Calculations on the dissociation of AsHCl<sub>2</sub> into AsHCl and Cl in the gas phase with r2SCAN-D4//ωB97X-D3(BJ) (remark: not checked against measurements) yield a BDE at 0 K of 3.16 eV. Calculations on the gas-phase dissociation SiMe(NEt2) → Si(NEt2) + CH3 with PBE0-D3(BJ)//ωB97X-D3(BJ) (remark: not checked against measurements) yield a BDE at 0 K of 2.97 eV. With CCSD(T)//ωB97X-D3(BJ), we obtain for the dissociation of SiBrI<sub>2</sub> into SiI<sub>2</sub> and Br in the gas phase (remark: not checked against measurements) a BDE at 0 K of 2.20 eV. With r2SCAN-D4//ωB97X-D3(BJ), we obtain for the gas-phase dissociation BCl3(PH3) → BCl2(PH3) + Cl (remark: not checked against measurements) a BDE at 0 K of 4.25 eV. With ωB97M-V//ωB97X-D3(BJ), we obtain for the gas-phase dissociation SnMe2 → SnMe + CH3 (remark: not checked against measurements) a BDE at 0 K of 2.36 eV. With ωB97M-V//ωB97X-D3(BJ), we obtain for the dissociation of CrOCl into CrO and Cl in the gas phase (remark: not checked against measurements) a BDE at 0 K of 4.35 eV. Calculations on the gas-phase dissociation V(O)H → VO + H with B2GP-PLYP-D3(BJ)//ωB97X-D3(BJ) (remark: not checked against measurements) yield a BDE at 0 K of 2.39 eV. With r2SCAN-D4//ωB97X-D3(BJ), we obtain for the gas-phase dissociation GaBr3(OMe2) → GaBr3 + Me2O (remark: not checked against measurements) a BDE at 0 K of 0.95 eV. Calculations on the dissociation of NbOBr<sub>2</sub> into NbOBr and Br in the gas phase with CCSD(T)//ωB97X-D3(BJ) (remark: not checked against measurements; some of this molecule's thresholds have a large triples correction) yield a BDE at 0 K of 4.23 eV. With ωB97M-V//ωB97X-D3(BJ), we obtain for the gas-phase dissociation Mg(OH)(OtBu) → Mg(OH) + OtBu (remark: not checked against measurements) a BDE at 0 K of 4.17 eV. With PBE0-D3(BJ)//ωB97X-D3(BJ), we obtain for the dissociation of ZrCl(OH) into Zr(OH) and Cl in the gas phase (remark: not checked against measurements; a ground state's spin is unsure) a BDE at 0 K of 5.37 eV. Calculations on the gas-phase dissociation SiMe3(OiPr) → SiMe2(OiPr) + CH3 with PBE0-D3(BJ)//ωB97X-D3(BJ) (remark: not checked against measurements) yield a BDE at 0 K of 3.82 eV. With ωB97M-V//ωB97X-D3(BJ), we obtain for the gas-phase dissociation TaMeCl4 → TaCl4 + CH3 (remark: not checked against measurements) a BDE at 0 K of 2.29 eV. With ωB97M-V//ωB97X-D3(BJ), we obtain for the gas-phase dissociation AsO2F → AsO2 + F (remark: not checked against measurements) a BDE at 0 K of 3.81 eV. With r2SCAN-D4//ωB97X-D3(BJ), we obtain for the gas-phase dissociation InCl3(thf) → InCl3 + THF (thf: tetrahydrofuran) (remark: not checked against measurements) a BDE at 0 K of 1.17 eV. With PBE0-D3(BJ)//ωB97X-D3(BJ), we obtain for the gas-phase dissociation AlMe2(NHMe) → AlMe(NHMe) + CH3 (remark: not checked against measurements) a BDE at 0 K of 3.42 eV. With PBE0-D3(BJ)//ωB97X-D3(BJ), we obtain for the removal of OH from gaseous CrO(OH) to leave CrO (remark: not checked against measurements) a BDE at 0 K of 4.38 eV. With CCSD(T)//ωB97X-D3(BJ), we obtain for the gas-phase dissociation AlH2(NEt2) → AlH2 + NEt2 (remark: not checked against measurements) a BDE at 0 K of 4.08 eV. With PBE0-D3(BJ)//ωB97X-D3(BJ), we obtain for the removal of SiH<sub>3</sub> from gaseous GeH(SiH<sub>3</sub>) to leave GeH (remark: not checked against measurements) a BDE at 0 K of 2.41 eV. With CCSD(T)//ωB97X-D3(BJ), we obtain for the gas-phase dissociation ZrCl2(NH2) → ZrCl2 + NH2 (remark: not checked against measurements) a BDE at 0 K of 4.60 eV. With B2GP-PLYP-D3(BJ)//ωB97X-D3(BJ), we obtain for the gas-phase dissociation InCl3(thf) → InCl2(thf) + Cl (thf: tetrahydrofuran) (remark: not checked against measurements) a BDE at 0 K of 3.96 eV. Calculations on the dissociation of OsO<sub>4</sub> into OsO<sub>3</sub> and O in the gas phase with r2SCAN-D4//ωB97X-D3(BJ) (remark: not checked against measurements) yield a BDE at 0 K of 5.09 eV. Calculations on the dissociation of C<sub>2</sub>F<sub>3</sub>I into CFICF and F in the gas phase (parent molecule: trifluoroiodoethylene) with ωB97M-V//ωB97X-D3(BJ) (remark: not checked against measurements) yield a BDE at 0 K of 5.45 eV. Calculations on the gas-phase dissociation PCl2(OiPr) → PCl2 + OiPr with PBE0-D3(BJ)//ωB97X-D3(BJ) (remark: not checked against measurements) yield a BDE at 0 K of 3.62 eV. Calculations on the dissociation of LaCl<sub>3</sub>(C<sub>2</sub>H<sub>4</sub>) into LaCl<sub>2</sub>(C<sub>2</sub>H<sub>4</sub>) and Cl in the gas phase with ωB97M-V//ωB97X-D3(BJ) (remark: not checked against measurements) yield a BDE at 0 K of 4.82 eV. Calculations on the gas-phase dissociation SnCl(NMe2) → Sn(NMe2) + Cl with r2SCAN-D4//ωB97X-D3(BJ) (remark: not checked against measurements) yield a BDE at 0 K of 4.15 eV. With CCSD(T)//ωB97X-D3(BJ), we obtain for the dissociation of CCl<sub>2</sub>Br<sub>2</sub> into CClBr<sub>2</sub> and Cl in the gas phase (remark: not checked against measurements) a BDE at 0 K of 2.89 eV. Calculations on the gas-phase dissociation VMe2 → VMe + CH3 with B2GP-PLYP-D3(BJ)//ωB97X-D3(BJ) (remark: not checked against measurements) yield a BDE at 0 K of 2.39 eV. With ωB97M-V//ωB97X-D3(BJ), we obtain for the gas-phase dissociation GaFI → GaF + I (remark: not checked against measurements) a BDE at 0 K of 0.60 eV. With CCSD(T)//ωB97X-D3(BJ), we obtain for the gas-phase dissociation AlH2(iBu) → AlH2 + iBu (remark: not checked against measurements) a BDE at 0 K of 3.33 eV. With PBE0-D3(BJ)//ωB97X-D3(BJ), we obtain for the gas-phase bond fission of RuF6 yielding RuF5 + F (remark: not checked against measurements) a BDE at 0 K of 1.70 eV. With B2GP-PLYP-D3(BJ)//ωB97X-D3(BJ), we obtain for the gas-phase dissociation IrCp(thf) → IrCp + THF (thf: tetrahydrofuran) (remark: not checked against measurements; a ground state's spin is unsure) a BDE at 0 K of 1.31 eV.